First-principles data

beta′-Mg₉Si₅; r²SCAN; E_form -0.1 eV atom⁻¹
Au₄Li [I4/m, no. 87]; GGA-PBEsol; modulus of rigidity (G) 35 GPa; Young modulus 96 GPa
IrPTe [Pmn21], temperature: 300; Boltzmann equation in PET-MAD, on a structure that the potential relaxed and DFT didn't; mean lattice thermal conductivity κ_L at 300 K (BTE, machine learning potential) 37.72 W/mK; lattice contribution to the thermal conductivity at 300 K, maximum over all directions (Boltzmann transport, machine-learnt potential) 44.95 W/mK; lowest directional lattice thermal conductivity at 300 K from the Boltzmann transport equation with a machine-learning interatomic potential 30.85 W/mK; max-to-min anisotropy ratio of the phonon thermal conductivity at 300 K from BTE calculations with a machine-learned force field 1.46; isotopically pure mean κ_L at 300 K (MLIP, BTE) 39.89 W/mK; average phonon broadening relative to mode frequency at 300 K from the BTE with a machine-learning force field 0.24 %
ScBe2C2 [P-3m1], spin-orbit: if heavy; r²SCAN; electrical resistivity of a square nanowire 8 nm wide at 300 K (r2SCAN, with any SOC correction) 22.0 μΩ-cm
KNbO₂(0001) slab [P6₃/mmc, no. 194]; r²SCAN (remark: may be polar); surface energy γ 2.0 J/m²
CsAl3Te5 [P21/c]; HSE; computed min. direct gap 2.78 eV
Al₂GeNbPt₃Ti₂(101) slab [Imm2, no. 44]; r²SCAN; surface energy γ 1.7 J/m²
kesterite Ag₂GeS₄Zn [I4̄, no. 82]; HSE; computed band gap E_g 2.1 eV [experimental value: Ag2GeS4Zn (tetragonal, I-42m): band gap 2.5 eV]